DFT results

According to LDA on r²SCAN+rVV10 geometries, an isolated slab with 6 metal-atom layers built from bulk ferroelectric Pca21 ZrO₂ in the (001) orientation (bulk polarization along c, both surfaces with 1 NH₃ adsorbed apiece per 27 Å² cell, surface polarity assigned as cleaved) (remark: not checked against measurements; the film left that phase as it relaxed, and what it became depends on the search; rough, as the bare film leaves this phase) has an average adsorption energy E_ads per NH₃ molecule, referenced to the clean slab (negative if favourable) of -2.103 eV.

According to RPBE//rev-vdW-DF2, the surface reaction MoO(OH)F₂(ads) + H(ads) → MoOF₂(ads) + H₂O(ads) on Mo(110) (remark: the saddle is only one stage's, and another may be higher; DFT didn't follow the whole path) has an Ea relative to separately adsorbed reactants of 1.65 eV.

At the vdW-DF2 level, SiH₃Cl(ads) on TiN(111) with NH termination, one NH on every next nitrogen lattice site (molecularly adsorbed at 1.08 per nm²) (remark: not checked against measurements; an idealized termination) shows an energy of adsorption, negative when adsorption is favorable of -0.28 eV.

According to HSE06 on r²SCAN geometries, an O atom (bonded to 1 In, 1 Ga and 2 Zn; 2.77 Å from the defect) at interstitial H (charge -1; as H on metal; nearest metals Zn at 1.6 Å, Zn at 1.8 Å, In at 2.9 Å, Zn at 3.0 Å and In at 3.3 Å) in amorphous mixed oxide of indium, gallium and zinc in the atomic proportions 1:1:4 (remark: such values missed their lab check; a learned potential made the glass; usually not the lowest form at this charge) has a ¹⁷O C_Q of -2.76 MHz.

According to r²SCAN+rVV10, the reaction P-O + H2 → P-H + H-O of one molecule with one P-O bond in Si₂₈B₆P₄O₇₅ model of BPSG with three B and two P for every 14 Si (at the transition state for a representative 1.56 Å P–O bond, attacked P coordinated by 4 O, leaving O by 1 P and 1 Si at 143° to the bond) (remark: the glass is a bond-switching model; other bonds change too; the highest of 2 saddles; the H passes by way of another atom; a higher saddle may lie on the way) has a partial-Hessian imaginary frequency (remaining host atoms fixed) of 907 1/cm, a distance between the attacked P and the leaving O of 1.54 Å, a P–H distance (attacked atom to the molecule's attacking atom) of 2.08 Å, a H–H separation between the attacking and transferring atoms of the molecule of 1.27 Å and an interatomic distance between the departing O and the migrating H of 2.70 Å.

According to r2SCAN meta-GGA, a freestanding [111]-oriented nanowire, 1.33 nm in diameter, of intermetallic RhAl (Pm3̄m, #221) (54 atoms per unit cell, composition Al₂₇Rh₂₇) (remark: not checked against measurements) has an excess energy with respect to bulk at 0 K of 0.574 eV/atom and an excess energy normalized by the nominal surface area at 0 K of 2.31 J m⁻².

At the r2SCAN meta-GGA level, an H on metal at an O vacancy holding two H (charge 0) in amorphous In-Ga-Zn oxide (In:Ga:Zn = 5:1:6) (remark: such values missed their lab check, which had only other elements; a learned potential made the glass; some sites include a lasting rearrangement of the glass) shows a ²H nuclear quadrupole coupling constant C_Q (mean absolute value, 8 sites) of 0.056 MHz, a ²H C_Q magnitude (min. of 8 sites) of 0.037 MHz, a largest absolute ²H quadrupole coupling constant C_Q among 8 sites of 0.084 MHz and a site-to-site variation in the absolute ²H quadrupole coupling constant C_Q (1σ, 8 sites) of 0.017 MHz.

At the RPBE//rev-vdW-DF2 level, the reaction cyclo[CH(SiH3)CHCHCHCH]* → (Cp)* + SiH3* on Sc/Si-terminated ScSi(010) (axes c < a < b) shows an apparent activation energy relative to the gas-phase reactant of -0.51 eV.

According to r²SCAN on r²SCAN+rVV10 geometries, 2H-stacked WSe₂ (P63/mmc) in which tantalum substitutes for 3.12% of the tungsten atoms (impurity density 5.0×10²⁰ cm⁻³) (bulk layered structure, periodically repeated neutral impurities, r2SCAN+rVV10 lattice of the pure host, spin-orbit coupling not included) (remark: the same calculation in HSE06 missed its lab check; the sampled k-points may miss some valleys) has an optical mass m_opt with the acceptors replaced by host atoms and jellium at the same hole count of 0.889 m₀ and an unscreened free-carrier plasma energy of the dopant-free host under p-type jellium doping to the same carrier concentration of 0.884 eV.

According to LAK on r²SCAN geometries, an In atom (bonded to 5 O; 3.70 Å from the defect) at interstitial H (charge -1; as H on metal; nearest metals Zn at 1.7 Å, Zn at 1.8 Å, In at 2.8 Å, Zn at 2.9 Å and Zn at 3.1 Å) in amorphous In-Zn oxide (In:Zn = 1:1) (remark: such values missed their lab check, which had only other elements; a learned potential made the glass; usually not the lowest form at this charge) has a quadrupole coupling constant C_Q of ¹¹⁵In of -123 MHz.

At the r2SCAN meta-GGA level, an O atom (bonded to 2 In and 1 Zn; 2.90 Å from the defect) at an O vacancy holding two H (charge 0; as two H on metals; the missing O was bonded to 3 In and 1 Ga; nearest metals Ga at 1.9 Å, In at 2.3 Å, In at 2.6 Å, In at 2.6 Å and Ga at 3.3 Å) in amorphous In-Ga-Zn oxide (In:Ga:Zn = 2:1:2) (remark: not checked against measurements; a learned potential made the glass; with the core hole its sign may differ) shows an initial-state O 1s core-level shift (CLS) from the mean O binding energy in the defect-free film of -0.53 eV and an initial-state O 1s core-level binding energy shift relative to the same atom in the defect-free structure of 0.10 eV.

According to r²SCAN+rVV10//rev-vdW-DF2, on Ru(101̄1), the step Ru(CH₃NC(CH₂)NCH₃)(a) → Ru(a) + CH₃NC(CH₂)NCH₃(a) (remark: the same calculation in rev-vdW-DF2 missed its lab check) has an energy barrier for the surface reaction from the adsorbed initial state of 0.80 eV.

According to r²SCAN+rVV10, the removal of one surface atom as InBr3(g) on HBr/In₂O₃(111) (bixbyite phase, coverage 3.4 nm⁻², clean starting surface) (A = 1.78 nm² per surface cell) (remark: not checked against measurements; an upper bound) has an E_rem, lowest value among the sites found, any ligands sourced from the surface of 5.68 eV.

According to HSE06-D3(BJ)//r²SCAN+rVV10, the reaction O-H* + RuCpEt(CO)2 → O-RuEt(CO)2* + CpH (RuCpEt(CO)2 = dicarbonyl(cyclopentadienyl)(ethyl)ruthenium) on amorphous Ta2O5 with 4.7 OH per nm² (1.27 nm² cell) (remark: r2SCAN+rVV10 missed its lab check on barriers; one patch of a glass that a learned potential made; the slab has a lower form) has an Ea from the adsorbed state of 1.61 eV and an apparent activation energy relative to the separated reactants of 0.28 eV.

According to LAK on r²SCAN geometries, a Ga atom (neighbours O at 1.81, 1.82 and 1.83 Å; nearest metal Ga at 2.71 Å; 1.75 Å from the defect) at an O vacancy (charge +1; the missing O was bonded to 1 In and 2 Ga; nearest metals Ga at 1.7 Å, Ga at 1.7 Å, In at 2.6 Å, In at 3.6 Å and In at 3.9 Å) in amorphous ternary oxide containing indium and gallium in a mole ratio of 1 to 1 (remark: not checked against measurements; a learned potential made the glass; the isotropic part lacks core polarization; this form is never the stable one in HSE06) has a Fermi contact term of the ⁶⁹Ga nucleus of 577 MHz, a ⁶⁹Ga hyperfine tensor eigenvalue closest to zero of 521 MHz, a principal ⁶⁹Ga hyperfine coupling constant of intermediate magnitude of 524 MHz and a gallium-69 principal hyperfine parameter A of largest magnitude of 688 MHz.

According to r²SCAN+rVV10, Yb-doped, O-deficient tetragonal ZrO₂ (P42/nmc) with Yb on 12.5% of cation sites and compensating vacancies on 3.12% of O sites (fully relaxed Zr₂₈Yb₄O₆₂ supercell, one special quasi-random structure) has an effective coordination number of ytterbium of 7.7, a mean bond distance of Yb to its bonded neighbours of 2.301 Å, an effective coordination number of zirconium of 6.8, a mean bond distance of Zr to its bonded neighbours of 2.157 Å, an effective coordination number of oxygen of 3.5 and a mean bond distance of O to its bonded neighbours of 2.172 Å.